DFT results

| Crystal | Symmetry | System | Theory | Minimum eigenvalue of the electron effective mass tensor at the HSE06 level [m_0] | m_e* (HSE06, heaviest direction) [m_0] | HSE06 electron DOS mass [m_0] | Assured electron DOS mass m_de calculated with the HSE06 hybrid functional [m_0] | HSE06 conduction-band complexity factor | Assured electron complexity factor (HSE06) |
|---|---|---|---|---|---|---|---|---|---|
| HfSe2S | P2_1/m | carriers: both | hybrid DFT (HSE06) | 0.10 | 4.46 | 1.08 | 1.08 | 7.8 | 7.8 |